First-principles data

CoPdAg2In (P3m1) (+0.8% biaxial strain in the (0001) plane) was studied in DFT (r2SCAN), where its out-of-plane strain normal to (0001) equals -0.698 %. Al2GaScN4 (R3m) ((0001) in-plane biaxial strain of +2.25%) was studied in DFT (r2SCAN), where its out-of-plane strain normal to (0001) equals -1.004 %. SrBaF2 (R-3m) ((0001) in-plane biaxial strain of +3%) was studied in DFT (r2SCAN), where its out-of-plane strain normal to (0001) equals -2.038 %. Within DFT (r2SCAN), Ti3HfSi2C6 (P3m1) ((0001) in-plane biaxial strain of +0.75%) is found to have an out-of-plane strain normal to (0001) of -0.535 %. CsTiO6I (P312) (-3% biaxial strain in the (0001) plane) was studied in DFT (r2SCAN), where its out-of-plane strain normal to (0001) equals 1.965 %. Within DFT (r2SCAN), Ag2SrBaP2 (P-3m1) ((0001) in-plane biaxial strain of -3.6%) is found to have an out-of-plane strain normal to (0001) of 2.781 %. 2H-tungsten diselenide ((0001) in-plane biaxial strain of +2.25%) was studied in r2SCAN+D3(BJ), where its out-of-plane strain normal to (0001) equals -0.900 %. Zr3TiSSe7 (P3m1) ((0001) in-plane biaxial strain of +0.5%) was studied in HSE06+D3, where its out-of-plane strain normal to (0001) equals -0.152 %. 3R-TaS2 (R3m) (+1% biaxial strain in the (0001) plane) was studied in r2SCAN+D3(BJ), where its out-of-plane strain normal to (0001) equals -0.260 %. Within DFT (r2SCAN), gamma-MoC (P-6m2) (+1% biaxial strain in the (0001) plane) is found to have an out-of-plane strain normal to (0001) of -0.386 %. Within DFT (r2SCAN), NiAs-type SnPt (P63/mmc) ((0001) in-plane biaxial strain of -1.5%) is found to have an out-of-plane strain normal to (0001) of 0.973 %. MgBaPH (P63mc) ((0001) in-plane biaxial strain of -3%) was studied in DFT (r2SCAN), where its out-of-plane strain normal to (0001) equals 2.119 %. Within DFT (r2SCAN), CdMgSTe (R3m) ((0001) in-plane biaxial strain of +2%) is found to have an out-of-plane strain normal to (0001) of -1.458 %. Cd5ZnSSe5 (R3) (-1% biaxial strain in the (0001) plane) was studied in hybrid DFT (HSE06), where its out-of-plane strain normal to (0001) equals 0.830 %. Within DFT (r2SCAN), Sn2Ge2STe3 (R3m) ((0001) in-plane biaxial strain of -1.5%) is found to have an out-of-plane strain normal to (0001) of 2.274 %. Al2B6N5P3 (P3m1) ((0001) in-plane biaxial strain of -3%) was studied in DFT (r2SCAN), where its out-of-plane strain normal to (0001) equals 0.679 %.